## amorphous InGaZnO4 cooled from the melt at 270 K/ps, Zn atom (bonded to 4 O at 1.90 to 2.17 Å), melt-quench model no. 7, without defects
r²SCAN results
remark: such values missed their lab check; a learned potential made the glass
zinc-67 quadrupolar coupling C_Q: 31.0 MHz
quadrupole asymmetry parameter η: 0.73

## a-GaZnO (Ga:Zn = 1:5), Zn atom (bonded to 4 O; 2.22 Å from the defect) at an O vacancy (charge +2; the missing O was bonded to 1 Ga and 3 Zn; nearest metals Zn at 2.1 Å, Zn at 2.2 Å, Zn at 2.3 Å, Ga at 2.4 Å and Zn at 3.5 Å)
HSE06 on r²SCAN geometries results
remark: such values missed their lab check; a learned potential made the glass; includes a lasting rearrangement of the glass
zinc-67 quadrupolar coupling C_Q: 34.4 MHz

## amorphous In-Ga-Zn oxide (In:Ga:Zn = 2:1:1), Zn atom (bonded to 4 O; 3.47 Å from the defect) at an O vacancy holding one H (charge +1; as H on metal; the missing O was bonded to 3 In and 1 Zn; nearest metals In at 1.9 Å, In at 2.2 Å, In at 2.3 Å, Ga at 3.5 Å and Zn at 3.5 Å)
LAK on r²SCAN geometries results
remark: such values missed their lab check; a learned potential made the glass; includes a lasting rearrangement of the glass
zinc-67 quadrupolar coupling C_Q: 26.7 MHz

## amorphous In-Zn oxide (In:Zn = 1:1), Zn atom (bonded to 4 O; 2.51 Å from the defect) at an O vacancy holding one H (charge +1; as H on metal; the missing O was bonded to 3 In and 1 Zn; nearest metals In at 2.0 Å, In at 2.3 Å, In at 2.5 Å, Zn at 2.6 Å and Zn at 2.6 Å)
r²SCAN results
remark: such values missed their lab check; a learned potential made the glass
zinc-67 quadrupolar coupling C_Q: 40.2 MHz
quadrupole asymmetry parameter η: 0.06

## a-InZnO (In:Zn = 1:5), Zn atom (bonded to 4 O; 3.23 Å from the defect) at interstitial H (charge -1; as H on metal; nearest metals Zn at 1.6 Å, In at 2.1 Å, Zn at 2.6 Å, Zn at 3.2 Å and Zn at 3.2 Å)
r²SCAN results
remark: such values missed their lab check; a learned potential made the glass; usually not the lowest form at this charge
zinc-67 quadrupolar coupling C_Q: 21.5 MHz
quadrupole asymmetry parameter η: 0.65

## amorphous In-Ga-Zn-O (In:Ga:Zn = 3:1:1), Zn atom (bonded to 4 O; 3.70 Å from the defect) at interstitial H (charge +1; as a hydroxyl; nearest metals Zn at 2.4 Å, Zn at 2.4 Å, In at 2.6 Å, Zn at 2.8 Å and Zn at 2.9 Å)
LAK on r²SCAN geometries results
remark: such values missed their lab check; a learned potential made the glass
zinc-67 quadrupolar coupling C_Q: -16.4 MHz

## amorphous In-Ga-Zn-O (In:Ga:Zn = 5:1:3), Zn atom (bonded to 4 O; 2.95 Å from the defect) at an O vacancy (charge 0; the missing O was bonded to 1 Ga and 2 Zn; nearest metals Ga at 1.6 Å, Zn at 1.7 Å, Zn at 1.7 Å, Zn at 3.0 Å and Zn at 3.2 Å)
LAK on r²SCAN geometries results
remark: such values missed their lab check; a learned potential made the glass
zinc-67 quadrupolar coupling C_Q: 24.5 MHz

## amorphous In-Ga-Zn-O (In:Ga:Zn = 1:3:6), Zn atom (bonded to 5 O; 3.31 Å from the defect) at an O vacancy (charge 0; the missing O was bonded to 1 In, 1 Ga and 1 Zn; nearest metals Ga at 1.7 Å, In at 1.8 Å, Zn at 2.5 Å, Zn at 3.3 Å and Zn at 3.5 Å)
r²SCAN results
remark: such values missed their lab check; a learned potential made the glass; the sign means little, as η is near 1
zinc-67 quadrupolar coupling C_Q: 21.8 MHz
quadrupole asymmetry parameter η: 0.91